Calculated properties

monoclinic rubidium potassium gold arsenide RbKAuAs (#11) by BEEF-vdW → theoretical minimum direct band gap 1.103 eV